First-principles data

When CsNi3Sn5 (space group P4mm) is calculated with DFT-r2SCAN, the net magnetic moment is 0.00 μB per atom.
When Mg<sub>7</sub>Pd (space group C2/m, No. 12) is calculated with DFT-r2SCAN, the density is 2.82 g/cm³, the energy above competing phases is 36 meV/atom, the cohesive energy is 2.19 eV/atom and the states at Fermi level is 0.27 per eV per atom.
We ran r²SCAN+U on Mn<sub>7</sub>VO<sub>12</sub> (space group C2/c, No. 15) and found that its formation energy is -2.09 eV per atom.
We ran DFT-r2SCAN on Na<sub>5</sub>YO<sub>4</sub> (space group P2<sub>1</sub>2<sub>1</sub>2, No. 18) and found that its density is 2.96 g/cm³, its energy above competing phases is 105 meV/atom and its cohesive energy is 4.02 eV/atom.
When CsScCl3 (space group P63/mmc) is calculated with r²SCAN+rVV10, the density is 3.40 g/cm³, the energy above competing phases is 4 meV/atom and the cohesive energy is 4.16 eV/atom.
We ran DFT-r2SCAN on ZrMoB<sub>2</sub> (space group Pmc2<sub>1</sub>, No. 26) and found that its volume is 11.8 Å³ per atom.
We ran DFT-r2SCAN on ZrTiNi6 (space group P63/mmc) and found that its density is 8.42 g/cm³, its energy above competing phases is 14 meV/atom, its cohesive energy is 5.23 eV/atom and its states at Fermi level is 0.17 per eV per atom.
We ran DFT-HSE06 on SnClF (tin(II) chloride fluoride) (space group Pnma, No. 62) and found that its calculated band gap is 4.24 eV.
We ran r²SCAN+U on Ca3WO6 (space group R-3c) and found that its density is 4.88 g/cm³ and its energy above competing phases is 58 meV/atom.
When Cs<sub>2</sub>MnFeCl<sub>6</sub> (space group P-3m1, No. 164) is calculated with r²SCAN+U+rVV10, the density is 3.59 g/cm³ and the energy above competing phases is 0 meV/atom.
We ran r²SCAN+U on WF<sub>3</sub> (tungsten trifluoride) (space group Im-3, No. 204) and found that its largest atomic moment is 1.51 μB, its magnetisation is 0.00 T and its lead of parallel spins over the best other order is -26 meV per magnetic atom.
We ran r²SCAN+U on PbMgF<sub>6</sub> (space group R-3, No. 148) and found that its formation energy is -2.77 eV per atom.
We ran DFT-r2SCAN on Na4CoS4 (space group P-421c) and found that its net magnetic moment is 0.00 μB per atom.
When Sc(OH)<sub>2</sub>Br (space group Pnma, No. 62) is calculated with r²SCAN+rVV10, the density is 3.90 g/cm³, the energy above competing phases is 23 meV/atom and the cohesive energy is 4.75 eV/atom.
When K4CuO4 (space group I-4) is calculated with DFT-r2SCAN, the largest atomic moment is 1.03 μB, the magnetisation is 0.00 T and the lead of parallel spins over the best other order is -14 meV per magnetic atom.
When NaLuF<sub>4</sub> (sodium lutetium fluoride) (space group P1, No. 1) is calculated with DFT-r2SCAN, the bulk modulus is 90 GPa.